DFT results

PBE run on AlB2-type terbium diboride finished: density = 8.13 g/cm³, energy above the convex hull of competing phases = 31 meV per atom, total DOS at the Fermi energy = 0.36 per eV per atom; vs expt.: density 8.34 g/cm³ (AlB2 type, calculated from lattice constants)
PBE run on tetragonal Cs₂AgCrS₄ (No. 82) finished: density = 3.75 g/cm³, cohesion energy = 3.30 eV/atom, total DOS at the Fermi energy = 0.57 per eV per atom
r²SCAN run on tetragonal KMn₂As₂ (No. 139) finished: density = 4.37 g/cm³, cohesion energy = 3.23 eV/atom, total DOS at the Fermi energy = 0.32 per eV per atom
r²SCAN+D4 run on SbSF (Cmc21) finished: density = 4.59 g/cm³, energy above the convex hull of competing phases = 52 meV per atom
r²SCAN run on tetragonal HfGeS (No. 139) finished: density = 9.00 g/cm³, energy above the convex hull of competing phases = 80 meV per atom, cohesion energy = 5.50 eV/atom, total DOS at the Fermi energy = 0.25 per eV per atom; vs expt.: HfGeS (tetragonal, P4/nmm): density 9.09 g/cm³ (X-ray density)
r²SCAN run on KNO3 (R3m) finished: density = 2.22 g/cm³, energy above the convex hull of competing phases = -268 meV per atom, cohesion energy = 3.89 eV/atom; vs expt.: KNO3 (Pnma): cohesive energy 1804.1 kJ/mol (enthalpy of atomisation at 298 K); KNO3 (orthorhombic, Pnma): density 2.11 g/cm³ (298 K)
r²SCAN run on BAsO3 (Cc) finished: density = 3.20 g/cm³, energy above the convex hull of competing phases = 41 meV per atom, cohesion energy = 5.38 eV/atom
r²SCAN run on monoclinic LuScSi₂O₇ (No. 5) finished: density = 4.89 g/cm³, energy above the convex hull of competing phases = 0 meV per atom, cohesion energy = 6.88 eV/atom
r²SCAN+U run on triclinic K₂Ag₄Cr₃O₁₂ (No. 1), no spin finished: density = 4.29 g/cm³
r²SCAN run on orthorhombic Li₂Ag₂SnTe₄ (No. 68) finished: density = 5.18 g/cm³, energy above the convex hull of competing phases = 35 meV per atom, cohesion energy = 2.83 eV/atom
r²SCAN run on KPt3Ge2 (Cmcm) finished: density = 10.11 g/cm³, energy above the convex hull of competing phases = 36 meV per atom, cohesion energy = 4.69 eV/atom, total DOS at the Fermi energy = 0.38 per eV per atom
r²SCAN run on trigonal K₃AlV₂O₈ (No. 164) finished: density = 3.17 g/cm³, energy above the convex hull of competing phases = 7 meV per atom, cohesion energy = 5.37 eV/atom
r²SCAN run on trigonal CdCoS₂ (No. 156) finished: density = 4.51 g/cm³, energy above the convex hull of competing phases = 76 meV per atom, cohesion energy = 3.51 eV/atom
r²SCAN run on tetragonal Pm₂Nb₃O₁₀ (No. 139) finished: density = 6.51 g/cm³, energy above the convex hull of competing phases = 205 meV per atom, total DOS at the Fermi energy = 0.10 per eV per atom
PBE run on monoclinic BeH(BH₄) (No. 4) finished: density = 0.51 g/cm³, cohesion energy = 3.11 eV/atom
r²SCAN run on orthorhombic YCo₂In (No. 51) finished: density = 7.35 g/cm³, energy above the convex hull of competing phases = 21 meV per atom, cohesion energy = 4.29 eV/atom, total DOS at the Fermi energy = 0.56 per eV per atom
r²SCAN+rVV10 run on hexagonal InC₃Te (No. 187) finished: density = 4.60 g/cm³, cohesion energy = 5.82 eV/atom, total DOS at the Fermi energy = 0.003 per eV per atom
r²SCAN run on Zr2Be3Si (P-6m2) finished: density = 4.70 g/cm³, energy above the convex hull of competing phases = 44 meV per atom, cohesion energy = 5.07 eV/atom, total DOS at the Fermi energy = 0.37 per eV per atom
r²SCAN run on Sr2NiSbO6 (I4/m) finished: density = 6.21 g/cm³, energy above the convex hull of competing phases = 38 meV per atom, cohesion energy = 4.94 eV/atom
r²SCAN run on cubic K₂LaIrO₆ (No. 225) finished: density = 5.44 g/cm³, energy above the convex hull of competing phases = 22 meV per atom, cohesion energy = 4.81 eV/atom, total DOS at the Fermi energy = 0.47 per eV per atom
r²SCAN+rVV10 run on trigonal ordered Rb₀.₅Na₁.₅PtC₂ (No. 164) finished: density = 4.83 g/cm³, energy above the convex hull of competing phases = 101 meV per atom, cohesion energy = 4.77 eV/atom
r²SCAN run on tetragonal CaCo₂Sb₂ (No. 139) finished: density = 6.66 g/cm³, energy above the convex hull of competing phases = 173 meV per atom, cohesion energy = 3.63 eV/atom, total DOS at the Fermi energy = 0.45 per eV per atom
PBE run on Li7Ag5Sb4 (P-43m) finished: density = 5.96 g/cm³, energy above the convex hull of competing phases = 11 meV per atom, cohesion energy = 2.56 eV/atom, total DOS at the Fermi energy = 0.041 per eV per atom
r²SCAN run on trigonal AgPd₂SnSe₄ (No. 164) finished: density = 7.48 g/cm³, energy above the convex hull of competing phases = 141 meV per atom, cohesion energy = 3.28 eV/atom, total DOS at the Fermi energy = 0.63 per eV per atom